Ruddlesden–Popper Sr3Ti2O7 (space group I4/mmm), -1.6% uniaxial strain along [110] by LAK -> orientationally averaged effective hole mass (harmonic average) 1.453 mₑ
natrite (disodium carbonate), uniaxial strain ε = +2% along [001] by mBJ (remark: doubtful) -> orientationally averaged effective hole mass (harmonic average) 4.118 mₑ
LiScAs₂O₇ (space group C2, monoclinic), uniaxial strain ε = -2.4% along [100] by DFT-PBEsol (remark: doubtful) -> orientationally averaged effective hole mass (harmonic average) 1.671 mₑ
Pb₃ZrTi₂O₉ (space group Pm, monoclinic) by DFT-PBE (remark: doubtful) -> orientationally averaged effective hole mass (harmonic average) 0.498 mₑ
ScIn2GaO6 (space group R3), +1.5% biaxial strain in the (0001) plane by DFT-PBE -> orientationally averaged effective hole mass (harmonic average) 1.742 mₑ
GeSi₃O₈ (space group P3, trigonal), at p = 1.5 GPa by DFT-PBEsol -> orientationally averaged effective hole mass (harmonic average) 1.918 mₑ
Ga₂Al₂PAs₃ (space group P4̄m2, tetragonal), +0.5% isotropic strain within the (001) plane by optB88-vdW -> orientationally averaged effective hole mass (harmonic average) 0.184 mₑ
Sc₅In₂GaN₈ (space group Cm, monoclinic), uniaxial strain ∥ [100]: +1.5%, transverse dimensions constant by DFT-PBEsol -> orientationally averaged effective hole mass (harmonic average) 0.729 mₑ, E_strain 2.950 meV/atom, stress along the uniaxial loading direction (positive for tension) 5.833 GPa